Mg8Cu2AgIn3 (space group P4/mmm) by r2SCAN => formation energy -0.11 eV/atom
hexagonal TiMoN$_{2}$ (space group #194) by r2SCAN => formation energy -1.12 eV/atom
monoclinic Rb$_{3}$ReO$_{5}$(101) surface (space group #14) by r2SCAN => surface energy per unit area 0.23 J m-2
MgAl2Si6 (space group Pm) by r2SCAN => formation energy 0.10 eV/atom
hexagonal Mn$_{2}$Ge (space group #189) by r2SCAN => site magnetic moment (max.) 3.41 μ_B, μ$_{0M}$ 1.73 T, spin polarization ratio at the Fermi energy (absolute value) 61 %, energy by which FM order is favored over the best competing order 58 meV per magnetic atom
hexagonal mercury(II) oxide by HSE06 => calculated E$_{g}$^dir 2.71 eV
rhombohedral NOF$_{3}$ (trifluoramine oxide) (space group #160) by r²SCAN+rVV10 => volume 13.8 Å³/atom
cubic Ag$_{6}$Mg$_{7}$Al$_{4}$Se$_{16}$ (space group #217) by r²SCAN+rVV10 => calculated band-gap energy 1.61 eV
triclinic Cs(OF$_{2}$)(PF$_{6}$) (space group #2), element: O by the Bethe-Salpeter equation for an X-ray absorption spectrum (on r²SCAN's bands) => Bethe–Salpeter O 1s photoabsorption cross section at the lowest-energy peak 10.3 Mb
monoclinic TaOBr$_{3}$ (tantalum oxytribromide) (space group #12) by DD-RSH-CAM with spin-orbit coupling => calculated bandgap difference (lowest direct − fundamental, DD-RSH-CAM) 0.02 eV
rhombohedral Ba$_{4}$AgAs (space group #166) by r²SCAN+rVV10 => density 4.05 g/cm^3, energy above the convex hull of competing phases 68 meV per atom, atomization energy per atom 3.11 eV/atom, Fermi-level density of states 0.51 per eV per atom
trigonal Ca$_{2}$Mg$_{2}$AlON$_{3}$ (space group #156), temperature: 300, grain: 20 by Boltzmann equation in r²SCAN => Tr(κ$_{L}$)/3 at 300 K from DFT (r2SCAN) and the Boltzmann transport equation 12.18 W/mK, lattice thermal conductivity along the least conductive direction at 300 K (BTE, r2SCAN) 7.23 W/mK, max/min LTC anisotropy at 300 K (DFT-r2SCAN + BTE) 2.03, mean relative phonon linewidth at 300 K (BTE, r2SCAN) 1.44 %, relative coherence contribution to the lattice thermal conductivity at 300 K (BTE, r2SCAN) 2.75 %, isotropically averaged lattice contribution to the thermal conductivity for a crystallite size of 20 nm at 300 K (DFT, r2SCAN) 5.6 W/mK
monoclinic Tl$_{2}$Ag$_{2}$HgZn$_{3}$As$_{4}$Se$_{12}$ (space group #5), temperature: 300 by HSE06 => κ$_{ph}$ at 300 K along the most thermally conductive direction, from the BTE at the HSE06 level 0.25 W/mK, orientation-averaged phonon thermal conductivity at 300 K excluding phonon-isotope scattering (BTE with the HSE06 hybrid functional) 0.25 W/mK, proportion of heat-carrying phonon scattering due to 4-phonon interactions at 300 K (Peierls-Boltzmann equation, HSE06 hybrid functional) 25.1 %, HSE06 BTE mean free path Λ$_{50}$ at 50% thermal conductivity accumulation at 300 K 1.1 nm, κ$_{L}$ along a at 300 K (HSE06, BTE) 0.25 W/mK, lattice thermal conductivity along the b axis at 300 K from the Boltzmann transport equation with HSE06 0.24 W/mK
orthorhombic CuPd$_{3}$O$_{4}$ (space group #53), temperature: 300 by r²SCAN+U => four-phonon contribution to the total scattering rate of heat-carrying phonons at 300 K (BTE, r2SCAN+U) 8.9 %, mean free path at which the normalized cumulative κ$_{ph}$ reaches 0.5 at 300 K in r²SCAN+U BTE calculations 170.0 nm, Δκ$_{lat}$/κ$_{lat}$ on full isotopic enrichment of every element (r2SCAN+U, 300 K) 8.9 %
AlLaO₆SiSr (space group #216) by r2SCAN => volume 10.4 Å³/atom
CrB-type vanadium monoboride by r2SCAN => rigidity modulus 247 GPa, Young's modulus 577 GPa
HfTi5O12 (space group Cmmm) by HSE06 => calculated energy gap including spin-orbit interaction 3.53 eV, density 5.27 g/cm^3, energy above the convex hull of competing phases 45 meV per atom
SrSnSe2 (space group R-3m) by r²SCAN+rVV10 => rigidity modulus 29 GPa, Young's modulus 72 GPa
Ba1 Ni1 O4 Ra2 (space group P4/nmm, #129) by r²SCAN+U => density 7.74 g/cm^3, energy above the convex hull of competing phases 14 meV per atom
In4Al3P7 (space group Imm2) by r2SCAN => calculated E$_{g}$^dir 1.99 eV
cubic Sc$_{8}$O$_{7}$ (space group #225), spin-orbit: if heavy by anisotropic Eliashberg theory in r²SCAN => superconducting transition temperature from anisotropic Eliashberg theory in r2SCAN, including any correction for spin-orbit coupling 32.2 K
hexagonal AgZn$_{3}$ (space group #194) by r2SCAN => √⟨v_F²⟩ 14.66 10⁵ m/s, plasma energy along the a direction 8.84 eV, ħω_p,b 8.84 eV, Drude plasma frequency for E ∥ c 8.86 eV
tetragonal TlYS$_{4}$ (space group #140) by r²SCAN+rVV10 => compression modulus 53 GPa
tetragonal CuBe$_{2}$BS$_{4}$ (space group #121) by r²SCAN+rVV10, under hydrostatic pressure => B (hydrostatic compression) 111 GPa